First-principles data

HSE12 predicts that the (010) surface of SrZnO2 (space group Pnma) (6.6 Å film) has an electron affinity of 2.6 eV. r2SCAN predicts that the tetragonal cadmium tin selenide Cd4SnSe5(110) surface (space group I4/mmm) (11.4 Å film) has a work function φ of 4.5 eV. HSE06 gives the delafossite RhPdO2(10-10) surface (4.4 Å film) a work function φ of 6.2 eV. MACE-MPA-0 (machine-learned potential) gives monoclinic Mg3SSe2 (space group Cc) a G_VRH of 18.02 GPa, a VRH-averaged elastic modulus E of 48.32 GPa, a Hill-averaged Poisson ratio of 0.341, a polycrystalline longitudinal sound velocity of 5.146 km/s, a shear sound speed (polycrystalline) of 2.531 km/s and a Debye characteristic temperature from elastic data of 286.1 K. r2SCAN+D4 predicts that P substituting for O (2-fold site) in BaO8Cl2 (space group Fddd) (1 in 32) has a calculated max. energy gap near E_F of 1.857 eV and a calculated E_LUMO − E_HOMO of 1.365 eV. PBEsol gives the (001) surface of TaNb2Ge6 (space group C222) (20.2 Å film) a work function φ of 4.3 eV. HSE06 predicts that YCu6Ge2 (space group P4/mmm) has a DOS within ~0.4 eV of E_F of 0.263 states/eV per atom. rev-vdW-DF2 predicts that monoclinic Sn3S4Se2 (space group C2/m) has a cell volume per atom of 24 A^3/atom. PBEsol predicts that the (100) surface of K2TlPO4 (space group Imm2) (14.2 Å film) has an electron affinity of 2.6 eV. HSE06 predicts that the Ge_Al defect (site 1 of 3) in monoclinic TiAl5 intermetallic (space group C2/m) (1 in 30) has a DOS within ~0.4 eV of E_F of 0.463 states/eV per atom. SOGGA predicts that the Co_Ni defect (12-fold site) in tetragonal nickel indium phosphide Ni5InP (space group P4/mmm) (1 in 20) has a DOS within ~0.4 eV of E_F of 0.592 states/eV per atom. r2SCAN+SOC predicts that rhombohedral ordered Mg0.5Zn0.5F (space group R-3m) has a DOS within ~0.4 eV of E_F of 0.129 states/eV per atom.